Ta2Nb2C5 (Cm), -2.4% biaxial strain in the (001) plane; TM; density of states within about 0.2 eV of the Fermi energy: 0.375 states/eV per atom
CsVCl₆ (F-43m, cubic); HISS; mean atomic volume: 34.5 Å^3/atom